Ta5NbSb2 [P-4m2], -2% biaxial strain in the (001) plane by PBE → DOS near E$_F$ (about ±0.2 eV) 0.359 states/eV per atom, strain energy per atom 19.54 meV/atom, average in-plane stress (tensile positive) -8.610 GPa
cubic Al$_3$Sn [Pm$\bar{3}$n, cubic] by PBE (remark: doubtful) → DOS near E$_F$ (about ±0.2 eV) 0.588 states/eV per atom
tetragonal YTaO$_4$ [P$\bar{4}$m2, tetragonal] by PBE (remark: doubtful) → average electron effective mass 0.71 mₑ
rhombohedral In$_3$AlO$_6$ [R3, rhombohedral] by PBE0@PBE → computed band gap E$_g$ 4.05 eV
BaSrHf2O6 [Cmmm, no. 65], +0.75% [100] uniaxial strain by HSE06@PBE → computed minimum direct energy gap 5.563 eV
rock-salt PbSe [Fm-3m] by PBE → computed band gap E$_g$ 0.44 eV; vs experiment: band gap = 0.28 eV (300 K, direct)
trigonal CaSc$_2$Si$_2$O$_8$ [P$\bar{3}$c1, trigonal] by SCAN → computed minimum direct energy gap 5.164 eV
hexagonal WSSe [P$\bar{6}$m2, hexagonal], +4.5% (0001) biaxial strain by PBE+D3(BJ) → strain perpendicular to the (0001) plane -1.509 %
marcasite-type OsP$_2$, +1.6% [010] uniaxial strain, lateral dimensions fixed by r²SCAN → computed minimum direct energy gap 1.241 eV
rhombohedral Pb$_2$BiTaO$_6$ [R$\bar{3}$, rhombohedral] by MACE-MPA-0 (machine-learned potential) → atomic volume 15.6 Å³ per atom
tetragonal HfZrSi$_2$O$_8$ [I$\bar{4}$m2, tetragonal], pressure: 20 GPa by PBEsol → atomic volume 10.0 Å³ per atom
α-NaFeO2-type KBiS$_2$ by LDA (remark: doubtful: it includes the strain energy of another functional's geometry) → enthalpy of formation -0.90 eV per atom